B3LYP predicts that O2PbSr (P4mm) (remark: doubtful: it includes the strain energy of another functional's geometry) has an E_mix (ref. PbO and SrO, both P4/nmm) of 15.64 meV atom⁻¹. SCAN predicts that F6FeRb (R-3m) (using the RbRuF6 cell parameters) has a largest single-site spin moment (m_max) of 2.398 μB.